First-principles data

- La2OsFeSi4 (Amm2): DFT-PBEsol heat of formation -0.72 eV atom⁻¹
- LaSH (#187), on the lattice of YSH: LDA (VWN) calculated E$_{gap}$ 1.49 eV